At the r2SCAN molecular dynamics level, one impact of a neutral 25 eV Kr atom on a-SiO2 with F (reconstructed) (normal incidence, impact line 0.56 Å from a F atom 1.4 Å below the top and 0.92 Å from a Si atom 2.3 Å below the top, slab at 0 K) (remark: the total energy wasn't well conserved; one trajectory, not a mean; a learned potential made the glass) shows a greatest recoil energy of any of the slab's O atoms of 5.07 eV, a greatest recoil energy of any of the slab's Si atoms of 2.27 eV and a greatest recoil energy of any of the slab's F atoms of 10.08 eV.